At the PBE0-D3(BJ)//ωB97X-D3(BJ) level, the gas-phase dissociative electron attachment e⁻ + GeMe(CF3) → Ge(CF3)⁻ + CH3 (remark: not checked against measurements) shows a thermodynamic energy threshold E$_{thr}$ at 0 K of 0.98 eV.
According to ωB97M-V//ωB97X-D3(BJ), the gas-phase dissociative ionization e⁻ + InMeEt → InMe + C2H5⁺ + 2 e⁻ (remark: not checked against measurements) has a thermodynamic energy threshold E$_{thr}$ at 0 K of 8.88 eV.
At the B2GP-PLYP-D3(BJ)//ωB97X-D3(BJ) level, the gas-phase dissociative ionization e⁻ + P(OH)3 → P(OH)2⁺ + OH + 2 e⁻ (remark: not checked against measurements) shows a thermodynamic energy threshold E$_{thr}$ at 0 K of 11.54 eV.
At the r2SCAN-D4//ωB97X-D3(BJ) level, the gas-phase dissociative ionization e⁻ + Ru(cod)(CO)2 → Ru(CO)2 + cod⁺ + 2 e⁻ (cod: 1,5-cyclooctadiene) (remark: not checked against measurements) shows a thermodynamic energy threshold E$_{thr}$ at 0 K of 11.14 eV.
According to PBE0-D3(BJ)//ωB97X-D3(BJ), the gas-phase dissociative ionization e⁻ + ZnH(OtBu) → Zn(OtBu) + H⁺ + 2 e⁻ (remark: not checked against measurements) has a thermodynamic energy threshold E$_{thr}$ at 0 K of 16.94 eV.
According to CCSD(T)//ωB97X-D3(BJ), ion-pair production in the gas phase (e + C$_{2}$H$_{3}$Cl → C$_{2}$H$_{3}$⁺ + Cl⁻ + e) (parent molecule: chloroethylene) (remark: not checked against measurements) has a thermodynamic energy threshold E$_{thr}$ at 0 K of 9.09 eV.
At the B2GP-PLYP-D3(BJ)//ωB97X-D3(BJ) level, gas-phase negative ion formation via e⁻ + SiHFBr → SiFBr + H⁻ (remark: not checked against measurements) shows a thermodynamic energy threshold E$_{thr}$ at 0 K of 1.38 eV.
According to ωB97M-V//ωB97X-D3(BJ), the gas-phase dissociative ionization e⁻ + AlMe(OtBu) → Al(OtBu)⁺ + CH3 + 2 e⁻ (remark: not checked against measurements) has a thermodynamic energy threshold E$_{thr}$ at 0 K of 9.84 eV.
According to B2GP-PLYP-D3(BJ)//ωB97X-D3(BJ), the gas-phase dissociative ionization e⁻ + TiOF2 → TiF2⁺ + O + 2 e⁻ (remark: not checked against measurements) has a thermodynamic energy threshold E$_{thr}$ at 0 K of 14.83 eV.
At the r2SCAN-D4//ωB97X-D3(BJ) level, the gas-phase ion-pair formation e⁻ + Ti(C5Me5)(OMe)2 → Ti(OMe)2⁺ + C5Me5⁻ + e⁻ (remark: not checked against measurements) shows a thermodynamic energy threshold E$_{thr}$ at 0 K of 8.96 eV.
At the B2GP-PLYP-D3(BJ)//ωB97X-D3(BJ) level, the gas-phase dissociative electron attachment e⁻ + Ir(NMe2) → Ir⁻ + NMe2 (remark: not checked against measurements) shows a thermodynamic energy threshold E$_{thr}$ at 0 K of 1.44 eV.
According to ωB97M-V//ωB97X-D3(BJ), the gas-phase dissociative ionization e⁻ + RhCp(CO)(CNMe) → RhCp(CO) + CNMe⁺ + 2 e⁻ (CNMe: methyl isocyanide) (remark: not checked against measurements; a ground state's spin is unsure) has a thermodynamic energy threshold E$_{thr}$ at 0 K of 13.63 eV.
At the r2SCAN-D4//ωB97X-D3(BJ) level, the gas-phase ion-pair formation e⁻ + Zn(nBu) → Zn⁺ + nBu⁻ + e⁻ (remark: not checked against measurements) shows a thermodynamic energy threshold E$_{thr}$ at 0 K of 10.12 eV.
At the r2SCAN-D4//ωB97X-D3(BJ) level, the gas-phase dissociative electron attachment e⁻ + CF2ClCF2Cl → CF2ClCFCl⁻ (as loosely held pieces) + F (parent molecule: 1,2-dichlorotetrafluoroethane) (remark: not checked against measurements) shows a thermodynamic energy threshold E$_{thr}$ at 0 K of 2.45 eV.
At the r2SCAN-D4//ωB97X-D3(BJ) level, the gas-phase ion-pair formation e⁻ + WO(NMe2)2 → WO(NMe2)⁺ + NMe2⁻ + e⁻ (remark: not checked against measurements; a ground state's spin is unsure) shows a thermodynamic energy threshold E$_{thr}$ at 0 K of 10.69 eV.
According to PBE0-D3(BJ)//ωB97X-D3(BJ), the gas-phase dissociative electron attachment e⁻ + 4-MeC6H4NH2 → C6H6N (SMILES Nc1cc[c]cc1) + CH3⁻ (parent molecule: 4-methylaniline) (remark: not checked against measurements) has a thermodynamic energy threshold E$_{thr}$ at 0 K of 4.43 eV.
According to ωB97M-V//ωB97X-D3(BJ), the gas-phase ion-pair formation e⁻ + Ta(O)Me2 → Ta(O)Me⁺ + CH3⁻ + e⁻ (remark: not checked against measurements) has a thermodynamic energy threshold E$_{thr}$ at 0 K of 10.68 eV.
According to PBE0-D3(BJ)//ωB97X-D3(BJ), the gas-phase ion-pair formation e⁻ + WCp(CO)2 → WCp(CO)⁻ + CO⁺ + e⁻ (remark: not checked against measurements; a ground state's spin is unsure) has a thermodynamic energy threshold E$_{thr}$ at 0 K of 15.55 eV.
According to ωB97M-V//ωB97X-D3(BJ), the gas-phase dissociative electron attachment e⁻ + Rh(iPr-amd) → Rh⁻ + iPr-amd (iPr-amd: N,N'-diisopropylacetamidinato) (remark: not checked against measurements; a ground state's spin is unsure; spin-contaminated; an atom's spin-orbit lowering may be too small) has a thermodynamic energy threshold E$_{thr}$ at 0 K of 2.15 eV.
According to ωB97M-V//ωB97X-D3(BJ), the MoO$_{2}$Cl⁺ + Cl + 2e⁻ channel in electron ionization of gaseous MoO$_{2}$Cl$_{2}$ (remark: not checked against measurements) has a thermodynamic energy threshold E$_{thr}$ at 0 K of 13.54 eV.
At the CCSD(T)//ωB97X-D3(BJ) level, the electron-attachment-induced fragmentation of vapor-phase SiClBrI$_{2}$ into SiClI$_{2}$⁻ and neutral Br (remark: not checked against measurements) shows a thermodynamic energy threshold E$_{thr}$ at 0 K of 0.48 eV.
At the PBE0-D3(BJ)//ωB97X-D3(BJ) level, the gas-phase dissociative electron attachment e⁻ + GeCl2(NMe2)2 → GeCl2(NMe2) + NMe2⁻ (remark: not checked against measurements) shows a thermodynamic energy threshold E$_{thr}$ at 0 K of 2.41 eV.
At the CCSD(T)//ωB97X-D3(BJ) level, the gas-phase dissociative electron attachment e⁻ + Ca(OH) → Ca + OH⁻ (remark: not checked against measurements) shows a thermodynamic energy threshold E$_{thr}$ at 0 K of 2.28 eV.
At the B2GP-PLYP-D3(BJ)//ωB97X-D3(BJ) level, the electron-attachment-induced fragmentation of vapor-phase WHF$_{3}$ into WHF$_{2}$⁻ and neutral F (remark: not checked against measurements; a ground state's spin is unsure) shows a thermodynamic energy threshold E$_{thr}$ at 0 K of 4.42 eV.